Simulation summary

RhSbAs (P21/c) by r2SCAN => density 8.41 g/cm³, energy above competing phases -24 meV/atom, cohesive energy 4.18 eV/atom [lab value: density 8.55 g/cm³ (arsenopyrite, 298 K)]
Sr₂CuO₂I (R-3m, no. 166) by r2SCAN => density 4.60 g/cm³, energy above competing phases 14 meV/atom, cohesive energy 4.55 eV/atom
LiBeNbO₃ (P3m1, no. 156) by r2SCAN => density 4.96 g/cm³, energy above competing phases 74 meV/atom, cohesive energy 6.05 eV/atom
Ba₂P₂S₆ (R-3m, no. 166) by r2SCAN+rVV10 => density 3.55 g/cm³, energy above competing phases 33 meV/atom, cohesive energy 4.37 eV/atom
Ag2V2F15 (P2/m) by r2SCAN+U => density 2.72 g/cm³, energy above competing phases 73 meV/atom, states at Fermi level 0.09 per eV per atom
FeAl (P4/mmm) by r2SCAN => density 5.45 g/cm³, energy above competing phases 41 meV/atom, cohesive energy 4.33 eV/atom, states at Fermi level 0.50 per eV per atom [lab value: FeAl (Pm-3m): density 5.56 g/cm³]
V₃Te₄ (C2/m, no. 12) by PBE => density 6.74 g/cm³, energy above competing phases 7 meV/atom, cohesive energy 4.01 eV/atom, states at Fermi level 0.88 per eV per atom
Cs₂VCl₅ (P4/mmm, no. 123) by r2SCAN+U+rVV10 => density 3.18 g/cm³
Co₂NiGe (Cmcm, no. 63) by r2SCAN => density 9.13 g/cm³, cohesive energy 4.55 eV/atom, states at Fermi level 0.688 per eV per atom
MnNi₂Pd (P4/mmm, no. 123) by r2SCAN => density 9.28 g/cm³, energy above competing phases 61 meV/atom, cohesive energy 4.37 eV/atom, states at Fermi level 0.48 per eV per atom
layered Cs₃Sb₂I₉ by r2SCAN+rVV10 => density 4.70 g/cm³, energy above competing phases -49 meV/atom, cohesive energy 2.53 eV/atom
P2O5 (Fdd2) by r2SCAN => density 2.66 g/cm³, energy above competing phases 7 meV/atom, cohesive energy 5.11 eV/atom [lab value: density 2.72 g/cm³ (O-form, orthorhombic); P2O5 (phase not stated): cohesive energy 4.9855 eV per atom (enthalpy of atomisation at 298.15 K)]
ZrI₂Cl (Pmmn, no. 59) by r2SCAN+rVV10 => density 4.51 g/cm³, energy above competing phases 6 meV/atom, cohesive energy 3.99 eV/atom
WCo₅P₃ (Amm2, no. 38) by r2SCAN => density 9.46 g/cm³, energy above competing phases 79 meV/atom, cohesive energy 4.99 eV/atom, states at Fermi level 0.66 per eV per atom
GeF₂ (P2₁2₁2₁, no. 19) by r2SCAN+rVV10 => density 4.02 g/cm³, energy above competing phases 21 meV/atom, cohesive energy 4.15 eV/atom [lab value: density 3.64 g/cm³ (orthorhombic, 298 K), cohesive energy 4.19 eV per atom (heats of formation)]
LiLaOTe (P4/nmm) by r2SCAN+rVV10 => density 5.62 g/cm³, cohesive energy 5.33 eV/atom